DFT results

Task: estimate the harmonic transition-state theory on RPBE//rev-vdW-DF2 result for the loss of one I atom from adsorbed CH3CH2I to the Rh(111) surface, leaving C2H5* and I*, at a CO precoverage of 9.9 per nm² (lateral cell area: 1.01 nm²) (remark: the reactant is unbound in this method, so this means little).
Answer: decadic logarithm of the forward rate coefficient in s⁻¹ at 200 °C -1.1, decadic logarithm of the forward rate coefficient in s⁻¹ at 300 °C 1.3 and decadic logarithm of the forward rate coefficient in s⁻¹ at 400 °C 3.0

Task: estimate the harmonic transition-state theory on RPBE//rev-vdW-DF2 result for CH3CH2I* → CH3CHI* + H* on Ru(0001) precovered with 11.8 F/nm² (lateral cell area: 1.02 nm²) (remark: the barrier may be far too high, as the path may not begin at the reactant's lowest pose).
Answer: decadic logarithm of the forward rate coefficient in s⁻¹ at 200 °C -14.1, decadic logarithm of the forward rate coefficient in s⁻¹ at 300 °C -9.5, decadic logarithm of the forward rate coefficient in s⁻¹ at 400 °C -6.3, log10 kb (s⁻¹ per site, unit coverages) at 300 °C 10.1 and log10(sr) at 300 °C, with sr the reactive sticking coefficient without blocking by the layer -24.7

Task: estimate the harmonic transition-state theory on r2SCAN+rVV10//rev-vdW-DF2 result for the reaction Ni(CH3CH(CH2)CH3)(tmeda)Cl* → Ni(CH3C(CH2)CH3)(tmeda)Cl* + H* on Al-terminated Ni2Al3(10-11) (tmeda: tetramethylethylenediamine) (remark: the same calculation in rev-vdW-DF2 missed its lab check on barriers; may include the slab's own magnetism; further bonds break past the saddle).
Answer: decadic logarithm of the forward rate coefficient in s⁻¹ at 200 °C 4.0, decadic logarithm of the forward rate coefficient in s⁻¹ at 300 °C 5.6 and decadic logarithm of the forward rate coefficient in s⁻¹ at 400 °C 6.8

Task: estimate the harmonic transition-state theory on r2SCAN+rVV10//rev-vdW-DF2 result for the elementary step CH3N(CH2)CH2* → CH2NCH2* + CH3* over Al/Cu-terminated η2-CuAl(001) with lattice axes ordered b < c < a (remark: the same calculation in rev-vdW-DF2 missed its lab check on barriers; a stray imaginary mode, so a lower structure may lie near).
Answer: decadic logarithm of the forward rate coefficient in s⁻¹ at 200 °C -5.8, decadic logarithm of the forward rate coefficient in s⁻¹ at 300 °C -2.2, decadic logarithm of the forward rate coefficient in s⁻¹ at 400 °C 0.3 and log10 kb (s⁻¹ per site, unit coverages) at 300 °C -6.5

Q: What does harmonic transition-state theory on rev-vdW-DF2 give for the reaction SiHCl3* → SiCl3* + H* on Ni/Si-terminated NiSi(111) precovered with 8.6 CO per nm² (1.16 nm² cell) (remark: this method missed its lab check on clean surfaces' barriers; the surface itself rearranges; may be too fast, as any rise to the separated fragments isn't counted)?
A: The decadic logarithm of the forward rate coefficient in s⁻¹ at 200 °C is -8.4, the decadic logarithm of the forward rate coefficient in s⁻¹ at 300 °C is -5.0, the decadic logarithm of the forward rate coefficient in s⁻¹ at 400 °C is -2.5 and the log10(sr) at 300 °C, with sr the reactive sticking coefficient without blocking by the layer is -18.2.

Task: estimate the harmonic transition-state theory on optB88-vdW//rev-vdW-DF2 result for cleavage of AlCl3* into AlCl2* + Cl* on a RuAl(100) slab terminated by Al and pre-covered by 2.5 acac per nm² (1.61 nm² cell, acac: acetylacetonate) (remark: the same calculation in rev-vdW-DF2 missed its lab check on clean surfaces' barriers; the saddle has no imaginary mode on a rigid slab; may be too fast, as any rise to the separated fragments isn't counted).
Answer: decadic logarithm of the forward rate coefficient in s⁻¹ at 200 °C 4.3, decadic logarithm of the forward rate coefficient in s⁻¹ at 300 °C 5.8 and decadic logarithm of the forward rate coefficient in s⁻¹ at 400 °C 6.8

Task: estimate the harmonic transition-state theory on rev-vdW-DF2 result for the elementary step Si3H8* → SiH3SiHSiH3* + H* on the Co/Si-terminated CoSi(100) surface precovered by 1.3 iPr-amd nm⁻² (1.56 nm² cell, iPr-amd: N,N'-diisopropylacetamidinate) (remark: this method missed its lab check on clean surfaces' barriers; an adsorbate has partly split; an adsorbed state may be short-lived; it may split as it lands).
Answer: decadic logarithm of the forward rate coefficient in s⁻¹ at 200 °C 11.1, decadic logarithm of the forward rate coefficient in s⁻¹ at 300 °C 11.5 and decadic logarithm of the forward rate coefficient in s⁻¹ at 400 °C 11.8

Task: estimate the harmonic transition-state theory on rev-vdW-DF2 result for the loss of one I atom from adsorbed CH3CH2I to the Ir(111) surface, leaving C2H5* and I*, at a CO precoverage of 7.8 per nm² (lateral cell area: 1.03 nm²) (remark: this method missed its lab check on clean surfaces' barriers; the layer rearranges into a higher form than its reference, and a lower one may exist; the barrier may be too high, as the path starts above the reactants' lowest state; further bonds break past the saddle).
Answer: decadic logarithm of the forward rate coefficient in s⁻¹ at 200 °C 5.0, decadic logarithm of the forward rate coefficient in s⁻¹ at 300 °C 6.2, decadic logarithm of the forward rate coefficient in s⁻¹ at 400 °C 7.1 and log10 kb (s⁻¹ per site, unit coverages) at 300 °C 0.7

Task: estimate the harmonic transition-state theory on rev-vdW-DF2 result for Al(C2H5)3Cl* → Al(C2H5)3* + Cl* on Al/Cu-terminated θ-CuAl2(101) (remark: this method missed its lab check on barriers; only an estimate, as no saddle converged).
Answer: decadic logarithm of the forward rate coefficient in s⁻¹ at 200 °C 9.6, decadic logarithm of the forward rate coefficient in s⁻¹ at 300 °C 10.2, decadic logarithm of the forward rate coefficient in s⁻¹ at 400 °C 10.5 and log10 kb (s⁻¹ per site, unit coverages) at 300 °C 7.4

Task: estimate the harmonic transition-state theory on r2SCAN+rVV10//rev-vdW-DF2 result for the decomposition of SiH3CH3* to CH3* + SiH3* on the Si-terminated (10-11) facet of hexagonal-phase MoSi2 (remark: the same calculation in rev-vdW-DF2 missed its lab check on barriers).
Answer: decadic logarithm of the forward rate coefficient in s⁻¹ at 200 °C -5.8, decadic logarithm of the forward rate coefficient in s⁻¹ at 300 °C -2.8, decadic logarithm of the forward rate coefficient in s⁻¹ at 400 °C -0.7, log10 kb (s⁻¹ per site, unit coverages) at 300 °C -10.0 and log10 of the reaction probability per gas-surface collision at 300 °C -15.0

Q: What does harmonic transition-state theory on RPBE//rev-vdW-DF2 give for *HN(CH3)2 → *N(CH3)2 + *H on NiAl(100) (Al-terminated)?
A: The decadic logarithm of the forward rate coefficient in s⁻¹ at 200 °C is 6.6, the decadic logarithm of the forward rate coefficient in s⁻¹ at 300 °C is 7.8, the decadic logarithm of the forward rate coefficient in s⁻¹ at 400 °C is 8.7, the log10 kb (s⁻¹ per site, unit coverages) at 300 °C is 2.7 and the log10 of the reaction probability per gas-surface collision at 300 °C is -3.7.

Q: What does harmonic transition-state theory on r2SCAN+rVV10//rev-vdW-DF2 give for the reaction Zr(CH3)(Cp)* → Zr(CH3)* + (Cp)* on Al-terminated D023-ZrAl3(110) (remark: the same calculation in rev-vdW-DF2 missed its lab check on barriers)?
A: The decadic logarithm of the forward rate coefficient in s⁻¹ at 200 °C is -13.0, the decadic logarithm of the forward rate coefficient in s⁻¹ at 300 °C is -8.2, the decadic logarithm of the forward rate coefficient in s⁻¹ at 400 °C is -4.9 and the log10 kb (s⁻¹ per site, unit coverages) at 300 °C is 3.2.